According to r2SCAN meta-GGA, Al in hcp Ru at the symmetric tilt grain boundary with boundary plane (202̄1) and rotation axis [12̄10] (solute on the Ru site 1.3 Å away from the interface plane, boundary area of 0.72 nm² per solute atom) (remark: this method missed its lab check) has an energy change on moving the solute from a substitutional site in bulk Ru to the segregation site of -0.32 eV.